GeSb2Te4 (R3m), interstitial Ge; HSE06; transition level above valence band (+2/+1): 0.40 eV; transition level below conduction band (+2/+1): 0.00 eV; transition level above valence band (+1/0): 0.40 eV; transition level below conduction band (+1/0): 0.00 eV